Simulation summary

compound  symmetry  method  result
Li$_{2}$CuSn  No. 216  DFT (PBEsol)  bulk modulus B$_{0}$ 59 GPa
NaAlSi  No. 129  DFT (PBEsol)  DOS within ~0.2 eV of E$_{F}$ 0.143 states/eV per atom; Drude ħω_p (rms average over x, y and z) 1.998 eV; intraband plasma energy for polarisation parallel to the basal plane 2.430 eV; intraband plasma energy for polarisation parallel to the c axis 0.415 eV; bulk resistivity × MFP, directional mean 56.82 10⁻¹⁶ Ω m²; resistivity–mean free path product in the basal plane 38.99 10⁻¹⁶ Ω m²